Computed values

formula & case & theory & remark & change in atomic-sphere s occupancy Δns (same atom, with the defect minus without) \\
\hline
amorphous InGaZnO4 of low density (4.75 g/cm³) & In atom (with a share of the trapped electrons; neighbours O at 2.20, 2.22 and 2.22 Å; nearest metal In at 3.24 Å; 2.84 Å from the defect) at interstitial H (charge -1; as a hydroxyl; nearest metals Zn at 2.6 Å, In at 2.8 Å, In at 2.8 Å, Zn at 2.9 Å and Zn at 3.1 Å) & r2SCAN meta-GGA & a learned potential made the glass; it may ionize in a larger cell; metals trap two of the electrons, and in HSE06 such forms are almost never as stable as charge +1 & 0.25 \\